DFT results

Cs2Na intermetallic (space group P-3m1) | r²SCAN+rVV10 | largest atomic moment: 0.12 μB | magnetisation: 0.01 T | size of the spin polarisation at Fermi level: 36 %
titanium sulfide Ti17S18 (space group C2) | r²SCAN (remark: the magnetic order is undecided) | largest atomic moment: 0.43 μB | magnetisation: 0.00 T | size of the spin polarisation at Fermi level: 0.00 % | lead of parallel spins over the best other order: -3 meV per magnetic atom
manganese cobalt arsenide Mn8Co13As8 (space group I-4m2) | r²SCAN | largest atomic moment: 3.42 μB | magnetisation: 1.27 T | size of the spin polarisation at Fermi level: 80 % | lead of parallel spins over the best other order: 114 meV per magnetic atom
MnB31N32 (space group P-43m) | r²SCAN (remark: the magnetic order is undecided) | largest atomic moment: 2.81 μB | magnetisation: 0.12 T | lead of parallel spins over the best other order: 0.0 meV per magnetic atom
strontium holmium osmium oxide Sr2HoOsO6 (space group I4/m) | r²SCAN (remark: 4f moments left out) | largest atomic moment: 1.37 μB | magnetisation: 0.00 T | lead of parallel spins over the best other order: -59 meV per magnetic atom
VFeCo2 intermetallic (space group P4/mmm) | r²SCAN | largest atomic moment: 2.47 μB | magnetisation: 0.74 T | size of the spin polarisation at Fermi level: 93 %
indium vanadium oxide In2VO5 (space group Pna21) | r²SCAN+U (remark: the magnetic order is undecided) | largest atomic moment: 0.75 μB | magnetisation: 0.12 T | lead of parallel spins over the best other order: 1 meV per magnetic atom
lanthanum iron antimonide La3Fe2Sb6 (space group P21/m) | r²SCAN | largest atomic moment: 2.84 μB | magnetisation: 0.00 T | size of the spin polarisation at Fermi level: 0.00 % | lead of parallel spins over the best other order: -141 meV per magnetic atom